* elemental silver [#225], freestanding (111) thin film (t = 1.19 nm), 5 atomic layers, with 6.9 N atoms/nm² adsorbed in an ordered layer on the top face: PBEsol on rescaled r2SCAN geometries (remark: functionals differ widely on its moments) largest atomic moment, m_max 0.00 Bohr magnetons
* cobalt [#194], freestanding (101̄0) thin film (t = 2.98 nm), 28 atomic layers, both faces Co-terminated and cut 0.71 Å above the next layer: PBEsol (remark: a lower magnetic state may have been missed) largest atomic moment, m_max 1.76 Bohr magnetons, lowest site magnetic moment (largest moment taken as positive) 1.56 Bohr magnetons, Σμ_i over all atoms in the 28-atom cell 44.62 Bohr magnetons
* vanadium monocarbide [#225], cleavage along the (110) plane, cut between atomic planes 1.47 Å apart, with V and C outermost on both sides: r2SCAN (remark: r2SCAN probably overstates the clean faces' magnetism) largest local moment μ_max in the unrelaxed, widely separated halves 1.04 Bohr magnetons
* RhSi [Pnma], free-standing 0.61 nm diameter [100] nanowire, 12 atoms per repeat, as Rh6Si6: r2SCAN (remark: magnetic here, unlike the bulk, perhaps spuriously; functionals differ widely on its moments; another spin state competes) largest atomic moment, m_max 0.10 Bohr magnetons, lowest site magnetic moment (largest moment taken as positive) 0.00 Bohr magnetons, Σμ_i over all atoms in the 12-atom cell 0.30 Bohr magnetons
* aluminum nitride [#186], (101̄0) cleavage with Ca replacing Al atoms at the fracture plane, wurtzite structure, 1.62 Ca per nm² or 1 per 4 primitive cells of the plane, neutral cell, cut between atomic planes 1.79 Å apart, with Al and N outermost on both sides: r2SCAN maximum atomic moment m_max at a rigid cleavage opening of 0.25 Å 0.14 Bohr magnetons, maximum atomic moment m_max at a rigid cleavage opening of 0.45 Å 0.21 Bohr magnetons, maximum atomic moment m_max at a rigid cleavage opening of 0.65 Å 0.28 Bohr magnetons, maximum atomic moment m_max at a rigid cleavage opening of 0.9 Å 0.35 Bohr magnetons, maximum atomic moment m_max at a rigid cleavage opening of 1.4 Å 0.45 Bohr magnetons, maximum atomic moment m_max at a rigid cleavage opening of 2.2 Å 0.49 Bohr magnetons
* hafnium mononitride [#225], freestanding (111) thin film (t = 0.65 nm), 5 atomic layers, both faces Hf-terminated: r2SCAN (remark: magnetic here, unlike the bulk, perhaps spuriously) largest atomic moment, m_max 0.45 Bohr magnetons, lowest site magnetic moment (largest moment taken as positive) -0.04 Bohr magnetons, Σμ_i over all atoms in the 5-atom cell 0.88 Bohr magnetons
* titanium mononitride [#225], (100) cleavage with W replacing Ti atoms at the fracture plane, 2.79 W per nm² or 1 per 4 primitive cells of the plane, neutral cell, cut between atomic planes 2.12 Å apart, with Ti and N outermost on both sides: r2SCAN maximum atomic moment m_max at a rigid cleavage opening of 2.2 Å 0.37 Bohr magnetons, largest local moment μ_max in the unrelaxed, widely separated halves 0.60 Bohr magnetons
* vanadium disilicide [#180], freestanding nanowire (growth direction [21̄1̄0], diameter 0.97 nm), 27 atoms per repeat, as V9Si18: PBEsol on rescaled r2SCAN geometries (remark: partly reconstructed from the ideal cut) largest atomic moment, m_max 0.96 Bohr magnetons, lowest site magnetic moment (largest moment taken as positive) -0.01 Bohr magnetons, Σμ_i over all atoms in the 27-atom cell 2.26 Bohr magnetons
* tantalum mononitride [#187], (101̄0) cleavage with Cr replacing Ta atoms at the fracture plane, WC-type structure, 2.95 Cr per nm² or 1 per 4 primitive cells of the plane, neutral cell, cut between atomic planes 1.70 Å apart, with N outermost on one side and Ta on the other: r2SCAN (remark: r2SCAN probably overstates the clean faces' magnetism) maximum atomic moment m_max at a rigid cleavage opening of 0.25 Å 2.10 Bohr magnetons, maximum atomic moment m_max at a rigid cleavage opening of 0.45 Å 2.17 Bohr magnetons, maximum atomic moment m_max at a rigid cleavage opening of 0.52 Å 2.18 Bohr magnetons, maximum atomic moment m_max at a rigid cleavage opening of 0.65 Å 2.21 Bohr magnetons, maximum atomic moment m_max at a rigid cleavage opening of 0.9 Å 2.27 Bohr magnetons, maximum atomic moment m_max at a rigid cleavage opening of 1.4 Å 2.72 Bohr magnetons
* Ta2Si [I4/mcm], free-standing 0.48 nm diameter [110] nanowire, 10 atoms per repeat, as Ta6Si4: r2SCAN (remark: magnetic here, unlike the bulk, perhaps spuriously; another spin state competes) largest atomic moment, m_max 0.25 Bohr magnetons, lowest site magnetic moment (largest moment taken as positive) -0.17 Bohr magnetons, Σμ_i over all atoms in the 10-atom cell 0.19 Bohr magnetons
* silicon dioxide [#92], cleavage along the (101) plane, α-cristobalite structure, cut between atomic planes 0.43 Å apart, with O outermost on both sides: r2SCAN maximum atomic moment m_max at a rigid cleavage opening of 1.4 Å 0.20 Bohr magnetons, maximum atomic moment m_max at a rigid cleavage opening of 1.9 Å 0.45 Bohr magnetons, maximum atomic moment m_max at a rigid cleavage opening of 2.6 Å 0.56 Bohr magnetons, maximum atomic moment m_max at a rigid cleavage opening of 3.6 Å 0.59 Bohr magnetons, largest local moment μ_max in the unrelaxed, widely separated halves 0.61 Bohr magnetons
* CoSi [P213], free-standing 3.07 nm thick (100) film, 56 atomic layers, both faces Co/Si-terminated and cut 1.32 Å above the next Co/Si layer: RPBE on rescaled r2SCAN geometries (remark: functionals differ widely on its moments) largest atomic moment, m_max 0.82 Bohr magnetons, lowest site magnetic moment (largest moment taken as positive) -0.03 Bohr magnetons, Σμ_i over all atoms in the 56-atom cell 2.82 Bohr magnetons
* beryllium selenide [#216], cleavage along the (111) plane, cut between atomic planes 2.24 Å apart, with Be outermost on one side and Se on the other: r2SCAN (remark: may depend on the slab's thickness) largest local moment μ_max in the unrelaxed, widely separated halves 0.12 Bohr magnetons
* titanium disilicide [#63], freestanding nanowire (growth direction [001], diameter 0.95 nm), 18 atoms per repeat, as Ti6Si12: r2SCAN (remark: magnetic here, unlike the bulk, perhaps spuriously; its moments gain little, and may vanish with more k-points) largest atomic moment, m_max 0.12 Bohr magnetons, lowest site magnetic moment (largest moment taken as positive) -0.12 Bohr magnetons, Σμ_i over all atoms in the 18-atom cell 0.00 Bohr magnetons
* ScAl [#221], freestanding nanowire (growth direction [110], diameter 0.45 nm), 4 atoms per repeat, as Al2Sc2: RPBE on rescaled r2SCAN geometries (remark: functionals differ widely on its moments) largest atomic moment, m_max 0.00 Bohr magnetons
* zirconium mononitride [#225], freestanding (100) thin film (t = 0.23 nm), 1 atomic layer: RPBE on rescaled r2SCAN geometries (remark: functionals differ widely on its moments) largest atomic moment, m_max 0.40 Bohr magnetons, lowest site magnetic moment (largest moment taken as positive) -0.05 Bohr magnetons, Σμ_i over all atoms in the 2-atom cell 0.35 Bohr magnetons